ScIn₃Te₆ in R3 by M08-SO -> theoretical band-gap energy 1.88 eV
Ba2AlTaO6 in Fm-3m by PBEsol -> bulk modulus B0 176 GPa